First-principles data

Formula & Symmetry & System & experimental value & Method & Remark & Calculated band gap [eV] \\
\hline
tetragonal Pd2Ge & P4/nmm & - & - & r2SCAN+SOC & - & 0.0 \\
monoclinic HgPSeS2 & C2/m & on the lattice of ZnPSeS2 & - & HSE06+D3 & - & 1.8 \\
tetragonal Cu2TaMg & P4/mmm & - & - & r2SCAN meta-GGA & - & 0.0 \\
theta-alumina & - & - & band gap 7.4 eV (θ) & GLLB-SC & - & 8.1 \\
antiperovskite ZnCo3C & - & - & - & HSE06 hybrid DFT & - & 0.0 \\
Ca3MgC8 & Immm & - & - & HSE06 hybrid DFT & - & 3.2 \\
monoclinic CdPbSrO2Br2 & Cm & on the lattice of BaPbCdO2Br2 & - & optB88-vdW & - & 2.8 \\
NiLiZn5 & P4/mmm & - & - & HSE06 hybrid DFT & - & 0.0 \\
CsRb2KS2 & P-4m2 & +2.4% uniaxial strain along [100] & - & DSH & - & 4.3 \\
w-boron nitride & P63mc & -1% biaxial strain in the (11-20) plane & unstrained BN (hexagonal, P63/mmc): band gap 6.4 eV (approximate) & HSE06 hybrid DFT & - & 6.6 \\
hexagonal InZrY & P63/mmc & - & - & HSE06 hybrid DFT & - & 0.0 \\
Ag2InGaSeTe3 & P1 & at 6 GPa & - & DFT (PBEsol) & doubtful: this method may have relaxed the cell to another structure than the given one & 0.4 \\
hexagonal SnCuY3S7 & P63 & +1% biaxial strain in the (0001) plane & - & r2SCAN meta-GGA & - & 1.9 \\
YScCTe & P-6m2 & - & - & r2SCAN meta-GGA & - & 0.0 \\
tetragonal Ga2Se3 (gallium(III) selenide) & I41md & +1.2% biaxial strain in the (001) plane & unstrained Ga2Se3 (phase not stated): band gap 1.9 eV & DD-RSH-CAM & - & 3.3 \\
trigonal Zn3HgCd2S6 & P3m1 & - & - & PBEsol+D3(BJ) & - & 0.8 \\